Calculated properties

[DFT-PBE] Sc5InO9 in Cm (remark: doubtful: it includes the strain energy of another functional's geometry): mixing energy relative to In₂O₃ and Sc₂O₃ in the C2/m structure = 18.50 meV per atom
[DFT-r2SCAN] Sc₂In₄O₉ in Cm (remark: doubtful: it includes the strain energy of another functional's geometry): mixing energy relative to In₂O₃ and Sc₂O₃ in the C2/m structure = 13.35 meV per atom